DFT results

BLYP predicts that FeIr4 in I4/m (remark: not the ground state) has a net spin moment of 0.6 Bohr magnetons per atom.
r²SCAN predicts that Ir3Ga2Al in P4/mmm has an enthalpy of formation of -0.6 eV atom⁻¹.